Crystal, Space group, System, Functional, Remark, Result, observed
ZnGa₂Te₃S, P1, -, r2SCAN, -, Kurtz–Perry effective second-harmonic generation coefficient d_KP 64.3 pm/V; maximum second-order NLO coefficient d for co-polarized fundamental and SH waves 102 pm/V; Miller δ 0.165 pm/V, -
Ag₃F₄, P6₃/m, -, r2SCAN, -, minimum Ag–F interatomic distance 2.21 angstrom, -
Ga₄AsP₃, P4̄3m, -, r2SCAN, -, electronic contribution to the dielectric constant 9.82; ε_ionic 2.02; real part of the refractive index 3.13; birefringence magnitude 0.000; electronic zero-frequency reflectivity R(0) 0.266; electronic polarizability α_e 29.7 Å³ per formula unit, -
BaAl₄S₇, Pmn2₁, -, r2SCAN, -, electron Fröhlich coupling constant 2.99; e⁻ polaron binding energy 70 meV; electron effective mass including polaronic renormalisation 1.1 m₀; Fröhlich coupling constant α for holes 5.36; binding energy E_pol of a hole polaron 129 meV; effective LO phonon energy ħω_LO 22 meV, -
Sr₂SnBiP, P2₁/m, -, r²SCAN+SOC, "The undoped crystal's own electrons and holes change the coefficient by 10 μV/K or more up to 10¹⁹ per cm³ at 600 K and up to 10²⁰ at 900 K, and the second set's often at heavier doping and lower temperature too. Those values, of which some even have their sign reversed, hang on the gap, and on giving electrons and holes the same relaxation time. r2SCAN usually makes a gap too narrow. HSE06 gives these bands a gap of 0.40 eV", Seebeck coefficient along the maximum-conductivity direction at zero doping and T = 300 K -344 μV K⁻¹; Seebeck coefficient along the maximum-conductivity direction at zero doping and T = 600 K -247 μV K⁻¹; Seebeck coefficient along the maximum-conductivity direction at zero doping and T = 900 K -202 μV K⁻¹; 300 K undoped thermopower along the axis of second-highest σ -434 μV K⁻¹; 600 K undoped thermopower along the axis of second-highest σ -254 μV K⁻¹; 900 K undoped thermopower along the axis of second-highest σ -195 μV K⁻¹, -
rock salt lead telluride, Fm3̄m, -, r²SCAN+rVV10 and r²SCAN, -, frequency of the most intense IR-active phonon 35 1/cm; band strength A of the most intense IR absorption 1233 km/mol; total infrared intensity 1233 km/mol; max. polar LO freq. 119 1/cm, zone-centre LO phonon = 114 cm⁻¹ (unscreened LO frequency)
K₂MgH₄, I4/mmm, -, r2SCAN, -, max. polar LO freq. 1249 1/cm, -
CrB-type vanadium monoboride, -, p-type carriers, r²SCAN+SOC, "The undoped crystal's own electrons and holes change the coefficient by 10 μV/K or more up to 10²¹ per cm³ at 300 K, up to 10²¹ at 600 K and up to 10²¹ at 900 K, and the second set's often at heavier doping and lower temperature too. Those values, of which some even have their sign reversed, hang on the overlap, and on giving electrons and holes the same relaxation time. r2SCAN can close a real gap. HSE06 gives these bands no gap", Seebeck coefficient at 900 K and a carrier concentration of 1e+18 cm⁻³ -38 μV K⁻¹; Seebeck coefficient at 900 K and a carrier concentration of 1e+19 cm⁻³ -38 μV K⁻¹; Seebeck coefficient at 900 K and a carrier concentration of 1e+20 cm⁻³ -38 μV K⁻¹; Seebeck coefficient at 900 K and a carrier concentration of 1e+21 cm⁻³ -38 μV K⁻¹, -
MgSnN2, I-42d, -, r2SCAN, -, per-axis rms displacement of Mg atoms from equilibrium at 0 K 0.050 angstrom; per-axis rms displacement of Sn atoms from equilibrium at 0 K 0.032 angstrom; per-axis rms displacement of N atoms from equilibrium at 0 K 0.052 angstrom, -
Sr6BiAl(BO3)6, R-3, -, r2SCAN, without LO-TO splitting, highest-frequency Γ mode without LO–TO splitting 1342 1/cm, -
BaCa₂Ti₂H₁₄, I4/mmm, p-type carriers, r²SCAN+SOC, -, Seebeck coefficient at 300 K and a carrier concentration of 1e+18 cm⁻³ 605 μV K⁻¹; Seebeck coefficient at 300 K and a carrier concentration of 1e+19 cm⁻³ 407 μV K⁻¹; Seebeck coefficient at 300 K and a carrier concentration of 1e+20 cm⁻³ 209 μV K⁻¹; Seebeck coefficient at 300 K and a carrier concentration of 1e+21 cm⁻³ 42 μV K⁻¹, -
lucabindiite (KAs₄O₆Cl), -, p-type carriers, HSE06+SOC, -, Seebeck coefficient at 300 K and a carrier concentration of 1e+18 cm⁻³ 690 μV K⁻¹; Seebeck coefficient at 300 K and a carrier concentration of 1e+19 cm⁻³ 492 μV K⁻¹; Seebeck coefficient at 300 K and a carrier concentration of 1e+20 cm⁻³ 295 μV K⁻¹; Seebeck coefficient at 300 K and a carrier concentration of 1e+21 cm⁻³ 112 μV K⁻¹, -